Computed values

crystal; case; theory; distance from the V atom to its nearest neighbour, C (charge +3) [Å]; displacement of the V atom from the lattice site (charge +3) [Å]; distance from the V atom to its nearest neighbour, C (charge +2) [Å]; displacement of the V atom from the lattice site (charge +2) [Å]; distance from the V atom to its nearest neighbour, C (charge +1) [Å]; displacement of the V atom from the lattice site (charge +1) [Å]
zinc-blende SiC; vanadium at the carbon position; r²SCAN; 2.01; 1.52; 2.03; 1.47; 2.13; 1.31